Computed values

H₃Cu₂O₃I (space group R-3m, No. 166) by r2SCAN -> crystallographic density D_x 4.725 g/cm³, average distance from each atom to its closest neighbor 1.369 Å, lattice parameter along the a axis 7.105 Å, c 14.71 Å, average of the 3 shortest interatomic distances from the I site 2.331 Å